DFT results

HCOOH adsorbed on Ir(111) already carrying 2.9 PF3 adsorbates per square nanometre, slab area 1.03 × 10⁻¹⁴ cm² per cell; rev-vdW-DF2; net Bader charge of the adsorbate 0.03 e; work function change upon adsorption, ΔΦ -0.51 eV; highest harmonic wavenumber of the adsorbate 3017 1/cm